We ran harmonic transition-state theory on rev-vdW-DF2 on cleavage of SiFCH3* into CH3* and SiF* on MnP-type RhSi(011) terminated by Si (axis convention b < a < c) (remark: this method missed its lab check on barriers) and found that its log₁₀ of the forward rate constant kf (s⁻¹) at 200 °C is 3.7, its log₁₀ of the forward rate constant kf (s⁻¹) at 300 °C is 5.3, its log₁₀ of the forward rate constant kf (s⁻¹) at 400 °C is 6.5 and its log10 of the reverse rate constant in s⁻¹ at 300 °C, per site at unit coverages is 5.8. We ran PBEsol on wurtzite Al0.75Sc0.25N doped with 25% Ga on the cation sites (stress-free, one quasi-random Al24Sc12Ga12N48 cell, single domain) (remark: not checked against measurements) and found that its piezoelectric coefficient e33 is 1.96 C m⁻², its piezoelectric coefficient e31 is -0.66 C m⁻², its piezoelectric coefficient e15 is -0.29 C m⁻² and its e31,f is -1.65 C m⁻². We ran rev-vdW-DF2 on the reaction NH* → H* + N* on Si-terminated CoSi2(111) and found that its length of the breaking N-H bond in the transition state is 1.61 Å, its transition-state imaginary-mode wavenumber with immobile slab atoms, sign dropped is 899 cm⁻¹, its q_ads(TS), net Bader charge is -1.89 e and its E_ZPE(TS) − E_ZPE(IS) is -0.18 eV. We ran scalar-relativistic ωB97M-V on a neutral Cu atom interacting with a neutral I atom in vacuum (lowest electronic state found, relative to the separate atoms) (remark: not checked against measurements) and found that its pair interaction energy at an interatomic distance of 1.3 Å is 38.12 eV, its pair interaction energy at an interatomic distance of 1.4 Å is 23.48 eV, its pair interaction energy at an interatomic distance of 1.5 Å is 13.95 eV, its pair interaction energy at an interatomic distance of 1.6 Å is 7.683 eV, its pair interaction energy at an interatomic distance of 1.8 Å is 0.853 eV and its pair interaction energy at an interatomic distance of 2 Å is -1.967 eV. We ran r2SCAN on a-Hf0.5Zr0.5O2/a-SiO2 interface with a nearby oxygen vacancy (0.3 Å into the amorphous Hf0.5Zr0.5O2 from interface 1, at a site bonded to 1 Si + 1 Zr, Fermi level at the VBM of amorphous Hf0.5Zr0.5O2, against O2 molecules) (remark: one site in one model; a lower structure may be missing; not checked against measurements) and found that its E_f (q = +2) is 0.66 eV. When an N atom (bonded to 1 H at 1.03 Å, 2 Si at 1.84 to 2.10 Å and 1 Ga at 2.03 Å; 3.4 Å from the defect's centre; 1.4 Å into the amorphous Si3N4 from the interface at the Ga face (0001) of GaN) at a Ga dangling bond (backed by three N) (charge -1; 0.5 Å into the GaN from the interface at the Ga face (0001) of GaN) in a stack of Si3N4 on polar GaN surfaces is calculated with r2SCAN ΔSCF on HSE06 geometries (remark: atoms' shifts narrowly missed their lab check; one small model of the interface; the defect has rebonded away from its first site; includes this model's interface dipole), the N 1s XPS chemical shift relative to the average binding energy inside defect-free GaN is 0.61 eV. When a surface Ti atom (bonded to 5 N, and to Si of the adsorbate; 0.1 Å below the adsorbate-free surface's top heavy atom) beside intact adsorbed Si2Cl6 on bare TiN(100) (coverage 0.86 per nm²) is calculated with r2SCAN+rVV10 (remark: partly dissociated, with a bond stretched by over 18%), the smallest bond length d(Ti–N) is 2.05 Å, the maximum bond distance r_max(Ti–N) is 2.22 Å and the d(Ti–Si_ads) is 2.70 Å. When an O atom (bonded to 4 Ga; 3.18 Å from the defect) at an O vacancy (charge +2; the missing O was bonded to 2 Ga; nearest metals Ga at 2.4 Å, Ga at 2.7 Å, Ga at 3.0 Å, Ga at 3.3 Å and Ga at 3.5 Å) in amorphous Ga2O3 is calculated with r2SCAN (remark: such values missed their lab check; a learned potential made the glass), the ¹⁷O quadrupole coupling C_Q (eQV_zz/h) is -3.36 MHz and the η (EFG) is 0.82.